Calculated properties

| compound | space group | case | method | result |
|---|---|---|---|---|
| CoPt2Al4 | #166 | +2.4% (0001) biaxial strain | GGA-PBEsol | near-Fermi-level density of states (DOS, window half-width ≈ 0.2 eV) 0.199 states/eV per atom; strain energy 16.34 meV per atom; average in-plane stress (tensile positive) 7.332 GPa |
| MoNi | #51 | - | MS1 | near-Fermi-level density of states (DOS, window half-width ≈ 0.2 eV) 0.836 states/eV per atom; mean Fermi velocity ⟨vF⟩ 3.371 10⁵ m/s |
| BaPdO3 | #186 | - | evGW@r2SCAN | calculated minimum direct band gap 4.067 eV |
| Cd3ZnTe4 | #38 | -3% [100] uniaxial strain | HSE | largest Te–ligand distance in the first coordination shell 2.852 angstrom; average transverse strain 0.918 % |